compound, space group, system, method, remark, surface energy [J/m2]
monoclinic zinc diarsenide(120) surface, -, -, r²SCAN, perhaps lowered by a distortion, 0.57
cubic AlFe7(110) surface, Im-3m, -, r²SCAN, -, 2.38
ThCu2As2, Pnma, (011) surface, r²SCAN, -, 1.08
Mg3Te2Se, Cc, (33-1) surface, r2SCAN+rVV10, -, 0.51
monoclinic Cd2Se3Zn(22-1) surface, Cc, -, r2SCAN+rVV10, -, 0.62
Ba4Nb3O12, P63mc, (0001) surface, r²SCAN, -, 0.48
orthorhombic Co4Ir5(010) surface, Immm, -, r²SCAN, -, 2.52
orthorhombic FeGa3Mn2(011) surface, Cmce, -, r²SCAN, -, 1.62
chalcopyrite GeSb2Zn(116) surface, -, -, GGA-PBEsol, -, 0.56
Cs2AgSbCl6 double perovskite, Fm-3m, (331) surface, r2SCAN+rVV10, perhaps lowered by a distortion, 0.31
tetragonal terbium disulfide(111) surface, P4/nmm, -, r2SCAN+rVV10, -, 0.69
monoclinic AgCuGa2Se2Te2(110) surface, C2, -, r2SCAN+rVV10, -, 0.44
triclinic C4F6Hg(10-2) surface, P-1, -, r2SCAN+rVV10, -, 0.20
rhombohedral CaErTe2(10-17) surface, R-3m, -, r2SCAN+rVV10, -, 0.70
orthorhombic In3Nb12Ta(212) surface, Pmmm, -, r²SCAN, -, 2.17
cubic Al16Ni7Ti6(100) surface, Fm-3m, no spin, r²SCAN, -, 2.12